Task: estimate the RPBE result for the jump of one solute Re atom into a neighboring Ag vacancy in Ag (Fm-3m) (2.9 Å jump with fractional vector 0, 0.5, 0.5) (remark: not checked against measurements; sensitive to the k-points; not relaxed in its magnetic state).
Answer: energy barrier 0.88 eV

Q: What does DFT-PBEsol give for the jump of one solute Ti atom into a neighboring Au vacancy in Au (Fm-3m) (2.92 Å jump with fractional vector 0, 0.5, 0.5) (remark: not checked against measurements; sensitive to the k-points; not relaxed in its magnetic state)?
A: The energy barrier is 1.05 eV.